First-principles data

CsNdCuTe3 [Cmcm], (132) surface by r2SCAN+rVV10 => work function 4.58 eV
Ga3Ag [R-3m, rhombohedral], (10-17) surface by DFT-r2SCAN => work function 4.29 eV
Zr [R-3m], (10-11) surface by r2SCAN+D4 => work function 3.65 eV; vs experiment: Zr (phase not stated): work function 4.1 eV (polycrystal, Richardson value with fitted prefactor, thermionic emission)
TiSeI [P21/c, monoclinic], (100) surface by r2SCAN+rVV10 => work function 4.62 eV